Calculated properties

We ran DD-r2SCAN on the Fᵢ–Ge(Si) pair in c-Si (net spin moment: 1 μB for charge 0, 0 μB for charge -1, metastable defect configuration for charge 0) (remark: one charge is never the lowest (negative U); the pair isn't bound at some charges; from an extrapolated curve; such values missed their lab check) and found that its Franck–Condon shift dFC in charge state 0, from the geometry of charge state -1 is 0.14 eV and its Huang–Rhys factor in charge state 0, starting from the geometry of charge state -1 is 5.4.
When the Nᵢ–Fe(Ga) pair in wurtzite GaN in P6₃mc, hexagonal (total magnetic moment 4 μB for q = 0 and 3 μB for q = -1) is calculated with DD-r2SCAN (remark: such values missed their lab check), the Franck–Condon shift dFC in charge state 0, from the geometry of charge state -1 is 0.48 eV, the Huang–Rhys factor in charge state 0, starting from the geometry of charge state -1 is 11, the effective phonon frequency ħΩ for charge state 0 in the 0/-1 configuration coordinate diagram is 36 meV, the Franck–Condon shift dFC in charge state -1, from the geometry of charge state 0 is 0.49 eV, the Huang–Rhys factor in charge state -1, starting from the geometry of charge state 0 is 11 and the effective phonon frequency ħΩ for charge state -1 in the 0/-1 configuration coordinate diagram is 38 meV.
When a Sn(Zr) center in m-ZrO₂ (total magnetic moment 0 μB for q = 0 and 1 μB for q = -1) is calculated with DD-r2SCAN (remark: one charge is never the lowest (negative U); such values missed their lab check), the Franck–Condon shift dFC in charge state 0, from the geometry of charge state -1 is 1.38 eV, the Huang–Rhys factor in charge state 0, starting from the geometry of charge state -1 is 24, the effective phonon frequency ħΩ for charge state 0 in the 0/-1 configuration coordinate diagram is 53 meV and the effective phonon frequency ħΩ for charge state -1 in the 0/-1 configuration coordinate diagram is 41 meV.
We ran r²SCAN on the V(Si)–B(C) pair in 4H-SiC in P6₃mc, hexagonal (on the hexagonal C and hexagonal Si sites, net moment 0 μB at charge +1 and 1 μB at charge 0) (remark: one charge is never the lowest (negative U); the same atoms are lower as another defect; the spin is unsure; it has rearranged away from the named sites; such values missed their lab check) and found that its Franck–Condon shift dFC in charge state +1, from the geometry of charge state 0 is 0.53 eV, its Huang–Rhys factor in charge state +1, starting from the geometry of charge state 0 is 12, its effective phonon frequency ħΩ for charge state +1 in the +1/0 configuration coordinate diagram is 38 meV, its Franck–Condon shift dFC in charge state 0, from the geometry of charge state +1 is 0.51 eV, its Huang–Rhys factor in charge state 0, starting from the geometry of charge state +1 is 11 and its effective phonon frequency ħΩ for charge state 0 in the +1/0 configuration coordinate diagram is 40 meV.
When P on O's site in wurtzite ZnO in P63mc (net spin 1 μB at charge 0 and 0 μB at charge -1) is calculated with HSE (remark: such values missed their lab check), the Franck–Condon shift dFC in charge state 0, from the geometry of charge state -1 is 0.62 eV, the Huang–Rhys factor in charge state 0, starting from the geometry of charge state -1 is 21, the effective phonon frequency ħΩ for charge state 0 in the 0/-1 configuration coordinate diagram is 23 meV, the Franck–Condon shift dFC in charge state -1, from the geometry of charge state 0 is 0.64 eV, the Huang–Rhys factor in charge state -1, starting from the geometry of charge state 0 is 21 and the effective phonon frequency ħΩ for charge state -1 in the 0/-1 configuration coordinate diagram is 24 meV.
We ran r²SCAN on an Al(N) center in w-AlN (total magnetic moment 0 μB for q = +4 and 1 μB for q = +3) (remark: the same atoms are lower as another defect; one charge is never the lowest (negative U); an unsure charge correction; such values missed their lab check) and found that its Franck–Condon shift dFC in charge state +4, from the geometry of charge state +3 is 1.41 eV and its Franck–Condon shift dFC in charge state +3, from the geometry of charge state +4 is 1.12 eV.
When the V(Ga)–S(O) pair in β-Ga₂O₃ in C2/m, monoclinic (4 O around the Ga site (mean 1.84 Å) and 3 Ga around the O site (mean 1.87 Å), M = 1 μ_B for charge 0, 0 μ_B for charge -1) is calculated with HSE (remark: the same atoms are lower as another defect; such values missed their lab check), the Franck–Condon shift dFC in charge state 0, from the geometry of charge state -1 is 1.19 eV, the Huang–Rhys factor in charge state 0, starting from the geometry of charge state -1 is 37, the effective phonon frequency ħΩ for charge state 0 in the 0/-1 configuration coordinate diagram is 26 meV, the Franck–Condon shift dFC in charge state -1, from the geometry of charge state 0 is 1.33 eV, the Huang–Rhys factor in charge state -1, starting from the geometry of charge state 0 is 39 and the effective phonon frequency ħΩ for charge state -1 in the 0/-1 configuration coordinate diagram is 29 meV.
When Mg on Hf's site next to a vacancy of O in HfZrO4 in Pc (on the O site with 2 Hf + 1 Zr neighbours at a mean 2.11 Å, net spin 1 μB at charge -1 and 0 μB at charge -2, in a metastable form at charge -2) is calculated with DD-r2SCAN (remark: such values missed their lab check), the Franck–Condon shift dFC in charge state -1, from the geometry of charge state -2 is 0.98 eV, the Huang–Rhys factor in charge state -1, starting from the geometry of charge state -2 is 26, the effective phonon frequency ħΩ for charge state -1 in the -1/-2 configuration coordinate diagram is 31 meV, the Franck–Condon shift dFC in charge state -2, from the geometry of charge state -1 is 0.87 eV, the Huang–Rhys factor in charge state -2, starting from the geometry of charge state -1 is 24 and the effective phonon frequency ħΩ for charge state -2 in the -1/-2 configuration coordinate diagram is 29 meV.